Computed values

According to scalar-relativistic ωB97M-V, a free pair of neutral neon and arsenic atoms (state: lowest found, energy reference: free atoms) (remark: not checked against measurements) has an E_int at R = 0.45 Å of 909.0 eV, an E_int at R = 0.5 Å of 670.6 eV, an E_int at R = 0.6 Å of 392.3 eV, an E_int at R = 0.7 Å of 238.6 eV, an E_int at R = 0.8 Å of 142.5 eV and an E_int at R = 0.9 Å of 85.00 eV.